Calculated properties

When Mn<sub>6</sub>SnP<sub>4</sub> (#187) is calculated with PBE, the lattice constant a is 6.922 Å and the lattice constant c is 3.305 Å.
We ran PBE on Ca<sub>2</sub>FeRh<sub>4</sub>C<sub>4</sub> (#69) and found that its lattice constant a is 5.357 Å, its lattice constant b is 9.749 Å and its lattice constant c is 10.71 Å.
We ran PBE on ZnCdSn<sub>4</sub>O<sub>6</sub> (#8) and found that its lattice constant a is 9.898 Å, its lattice constant b is 5.492 Å, its lattice constant c is 8.595 Å, its density is 5.786 g/cm³, its mean distance to the nearest neighbour is 2.160 Å and its β of the conventional cell is 113.1 °.
When WC-type TaN (ε_[0001] = +3.6%, uniaxial) is calculated with PBE, the lattice constant a is 2.934 Å, the lattice constant c is 3.002 Å, the density is 14.47 g/cm³, the mean distance to the nearest neighbour is 2.263 Å, the shortest distance from Ta to its first shell of neighbours is 2.263 Å and the longest distance from Ta to its first shell of neighbours is 2.263 Å. When unstrained TaN (B_h, P-6m2) is measured, a = 2.936, c = 2.885 Å. When unstrained TaN (phase not stated) is measured, the density is 14.1 g/cm³ (X-ray density).
When BaSrTi2O6 (P4mm) is calculated with PBE, the lattice constant a is 5.617 Å, the lattice constant c is 4.077 Å, the density is 5.378 g/cm³ and the mean distance to the nearest neighbour is 2.085 Å.
When RbLaMoO5 (P4/nmm) (at 3 GPa) is calculated with PBEsol, the lattice constant a is 5.735 Å, the lattice constant c is 7.852 Å, the density is 5.147 g/cm³, the mean distance to the nearest neighbour is 2.045 Å and the mean distance from the Rb site to its 4 nearest neighbours is 2.879 Å.
When ScGa<sub>2</sub>AlO<sub>6</sub> (#8) ((001) biaxial strain, ε = +3%) is calculated with LDA, the lattice constant a is 12.58 Å, the lattice constant b is 3.126 Å, the lattice constant c is 5.708 Å, the density is 4.688 g/cm³, the mean distance to the nearest neighbour is 1.865 Å and the shortest distance from Al to its first shell of neighbours is 1.910 Å.
When InGaSbAs (#160) is calculated with PBE, the lattice constant a is 4.385 Å, the lattice constant c is 21.67 Å, the density is 5.264 g/cm³ and the mean distance to the nearest neighbour is 2.654 Å.